| Crystal | Case | Method | Closest-contact distance between adsorbate H and surface W atoms not bonded to each other [Å] | Largest change in C-H bond length on adsorption [Å] |
|---|---|---|---|---|
| CH4 adsorbed on bare W(110) | coverage 0.88 per nm², intact | r2SCAN+rVV10 | 2.74 | 0.009 |